Crystal  Case  Functional  Remark  Result
the Σ17 (334)[1-10] symmetric tilt grain boundary in fcc Ag  -  r2SCAN  a lower structure may exist; may depend on the cell's size  minimum Ag–Ag separation 2.72 Å
Ag at the Σ9 (111)/(-1-15)[1-10] asymmetric tilt grain boundary in fcc Cu  solute in place of Cu, solute density per area 3.01 nm⁻²  r2SCAN  a lower structure may exist  minimum Ag–Ag separation 2.53 Å; shortest silver-copper distance 2.69 Å; Q_Bader of solute Ag -0.06 e; extra boundary-normal displacement of the grains compared with the clean boundary (positive = expansion) 0.16 Å